DFT results

With DFT-r2SCAN, we obtain for HfKRhS₃ (P2₁/m, no. 11) an average net Bader charge per K atom of 0.83 e, an average net Bader charge per Rh atom of 0.11 e, an average net Bader charge per Hf atom of 2.17 e and an average net Bader charge per S atom of -1.04 e.
Calculations on Au₂CaLa (Fm3̄m, no. 225) with DFT-r2SCAN yield an average net Bader charge per Ca atom of 1.38 e, an average net Bader charge per La atom of 1.51 e and an average net Bader charge per Au atom of -1.45 e.